Calculated properties

formula & system & functional & remark & result \\
\hline
gas-phase Ti(CH3)Cl3···AlH(CH3)2 adduct formed prior to ligand exchange to TiH(CH3)Cl2 and Al(CH3)2Cl & singlet & ωB97X-D3(BJ) & - & Al–Cl separation for the bond created by the reaction 3.83 Å; MBO of the Al–Cl bond that forms in the reaction 0.00 \\
gas-phase proton-transfer reaction TaF3I2 + HI → TaF2I3 + HF & - & PW6B95-D3(BJ)//ωB97X-D3(BJ) & the same calculation in ωB97M-V missed its lab check on activation energies & enthalpy of activation at 298 K (singlet pathway, from separated reactants) 34.8 kJ/mol \\